Computed values

According to r²SCAN-D4//ωB97X-D3(BJ), the gas-phase silylation Ni(EtCp)2 + SiH4 → Ni(EtCp)(SiH3) + EtCpH (EtCpH: 1-ethylcyclopentadiene) (remark: not checked against measurements) has a reaction enthalpy at 298 K of 142.2 kJ/mol. At the DD-RSH-CAM level, a palladium dopant on an aluminum site in Al7ScN8 (Cm) (ordered-alloy cell, site 2a, N coordination number 4, mean interatomic distance to these N atoms 1.91 Å) shows a highest stable charge of 2 e and a lowest stable charge of -3 e. According to optB88-vdW//rev-vdW-DF2, CH3OH adsorbed on Mo(321) precovered with 5.4 I per nm² (1.11 nm² cell) (remark: the same calculation in rev-vdW-DF2 missed its lab check on clean surfaces) has an adsorption energy (negative if bound) of -0.48 eV and a change in adsorption energy from the clean surface (positive if weaker) of 0.57 eV. At the rev-vdW-DF2 level, the reaction 2 Co(acac)3(g) + 9 Al(CH3)3(g) → Co2Al9(s) + 9/2 CH3CHCH2(g) + 15/2 C2H4(g) + 12 CO(g) + 33/2 CH4(g) (acac: acetylacetonate) (remark: this method missed its lab check, putting depositions too far uphill) shows an electronic reaction energy of 9.72 eV, a reaction free energy with each gas at 1 bar (200 °C) of -10.02 eV, a reaction free energy with each gas at 1 bar (300 °C) of -13.83 eV and a reaction free energy with each gas at 1 bar (400 °C) of -17.55 eV. At the PBEsol on rescaled r²SCAN geometries level, a free-standing [001] nanowire (d = 0.64 nm) of Ta2Si (I4/mcm) (10-atom Ta6Si4 repeat unit, axial transport at 300 K) (remark: not checked against measurements; functionals differ widely on its moments) shows a ballistic conductance (Fermi level shifted by -0.2 eV) of 2.21 G₀, a ballistic conductance (Fermi level shifted by -0.1 eV) of 1.72 G₀, a ballistic conductance (Fermi level shifted by +0.1 eV) of 0.923 G₀ and a ballistic conductance (Fermi level shifted by +0.2 eV) of 1.07 G₀. According to r²SCAN molecular dynamics, the recoil ejection of MgCl from the surface of clean MgO(100) after replacing O with 2 Cl at 0.7 nm⁻² (collective outward surface-normal recoil of 15.18 eV on MgCl with its co-shared ligands, 4 Mg-O and 3 Cl-Mg substrate bonds, Mg 2.45 Å below the highest atom, 1.41 nm² cell, 0 K, one trajectory) has a gain in potential energy (at 68.51 fs) of 9.11 eV, a gain in potential energy (at 85.85 fs) of 10.42 eV, a gain in potential energy (at 106.07 fs) of 11.48 eV and a gain in potential energy (at 135.38 fs) of 11.44 eV. At the transition-state theory with Eckart tunneling on r²SCAN-D4//ωB97X-D3(BJ) level, the gas-phase reaction Al(CH3)3 + SiCl(OSiH3)3 → Al(CH3)2Cl + Si(CH3)(OSiH3)3 (second reactant: a molecular model of a chloride; surface modeled: silica) (remark: not checked against measurements) shows a log10 of the rate constant in cm³ molecule⁻¹ s⁻¹ (100 °C, high-pressure limit) of -26.7, a log10 of the rate constant in cm³ molecule⁻¹ s⁻¹ (200 °C, high-pressure limit) of -24.4, a log10 of the rate constant in cm³ molecule⁻¹ s⁻¹ (300 °C, high-pressure limit) of -22.9 and a log10 of the rate constant in cm³ molecule⁻¹ s⁻¹ (400 °C, high-pressure limit) of -21.8. At the optB88-vdW//rev-vdW-DF2 level, the reaction CH3CH2OH* → CH3CH2O* + H* on Ru(0001) precovered with 5.9 CH3 per nm² (1.02 nm² cell) (remark: not checked against measurements) shows a reaction energy (each species adsorbed separately) of -0.75 eV. According to TASK, an Al vacancy near the heterointerface of Al0.25Ga0.75N grown pseudomorphically on GaN(0001) (depth 1.6 Å in Al0.25Ga0.75N from interface 1, GaN Ga-face (0001) contacting Al0.25Ga0.75N, bonded to 4 N) (remark: one site in one model; the defect moves or rebonds away from this site; the same calculation in HSE06 missed its lab check) has an effective correlation energy U (charge +3) of 1.17 eV. At the r²SCAN with semicore states level, an O atom (bonded to 4 Zn at 1.95 to 2.30 Å) in amorphous indium zinc oxide with an atomic In:Zn ratio of 1:3 (quenched structure 6, no defects) (remark: such values missed their lab check; a learned potential made the glass) shows a quadrupole coupling C_Q of ¹⁷O of 2.07 MHz. According to harmonic transition-state theory on r²SCAN+rVV10//rev-vdW-DF2, the elementary step SiI3CH3* → SiI2CH3* + I* on the Si-terminated (210) surface of HfSi (cell with b < c < a) (remark: the same calculation in rev-vdW-DF2 missed its lab check on barriers; it probably has a faster way to split; no saddle was found on the path) has a log10 of the backward rate constant in s⁻¹ (300 °C, per site at unit coverages) of 4.5 and a log10 of the reaction probability per collision from the gas (300 °C) of 0.0. At the r²SCAN with semicore states level, an O atom (bonded to 2 Ga and 1 Zn at 1.81 to 2.08 Å) in amorphous gallium zinc oxide with an atomic Ga:Zn ratio of 5:1 (quenched structure 6, no defects) (remark: such values missed their lab check; a learned potential made the glass) shows a quadrupole coupling C_Q of ¹⁷O of 4.66 MHz.